Computed values

Within time-dependent LDA, LiBaCl3 (P4/mbm) is found to have a main peak of electron energy loss by TDDFT of 23.4 eV. LiHCl<sub>2</sub> (No. 58) was studied in time-dependent LDA, where its main peak of electron energy loss by TDDFT equals 20.5 eV.